HfB2 in P6/mmm, AlB2 structure, sheared on the (10-10) plane in the [-12-10] direction, all other stresses zero by DFT (r2SCAN) => length of the most stretched B–B bond at 17.5% shear strain 2.063 Å, length of the most stretched B–B bond at 19.9% shear strain 2.157 Å, length of the most stretched B–B bond at 21% shear strain 2.205 Å, length of the most stretched B–B bond at 21.9% shear strain 2.250 Å, length of the most stretched B–B bond at 22.8% shear strain 2.307 Å, length of the most stretched B–B bond at 24.5% shear strain 2.438 Å
amorphous In-Ga-Zn-O (In:Ga:Zn = 1:4:1), Zn atom (bonded to 4 O; 3.31 Å from the defect) at interstitial H (charge -1; as H on metal; nearest metals Ga at 1.6 Å, Zn at 2.7 Å, Ga at 3.1 Å, Ga at 3.2 Å and Zn at 3.3 Å) by DFT (r2SCAN) (remark: not checked against measurements; a learned potential made the glass; usually not the lowest form at this charge; without the cell's charged background, about 0.2 eV higher per unit of positive charge; with the core hole its sign may differ) => initial-state Zn 1s binding energy relative to the average for zinc in the defect-free film -0.17 eV, Zn 1s binding energy shift in the initial-state approximation, relative to the same atom without the defect -0.20 eV
β-Si3N4(0001) with surface densities of 6.0 nm⁻² for NH2 and 6.0 nm⁻² for NH, band of the rock of CH2 bonded to C and N (mixed with the rock of CH3 bonded to C; the lower in wavenumber of 2 such; one mode per cell) at the reacting site after the step N-Hf(NH2)(NEtMe)2* + NH3 → N-Hf(NH2)2(NEtMe)* + HNEtMe (earlier: Hf(NEtMe)4 binds at N-H and loses NEtMe as HNEtMe, then NH3 replaces the grafted group's NEtMe with NH2, releasing HNEtMe), simulation cell of 1.5 nm² by rev-vdW-DF2 (remark: such values missed their lab check in r2SCAN+rVV10; the product may have lower forms) => wave number (harmonic) 782 cm-1
free-standing (010) slab of polar orthorhombic (Pca21) HfO2 with 6 cation layers, polar axis: c, adsorbate: O as peroxide, atoms added per face per cell: 1, cell area: 26 Å² by r2SCAN on r2SCAN+rVV10 geometries (remark: not checked against measurements; the bare film is only metastable) => oxygen adsorption energy E_ads per adatom in the peroxo configuration, with respect to the clean film and O2 (exothermic if negative) 0.073 eV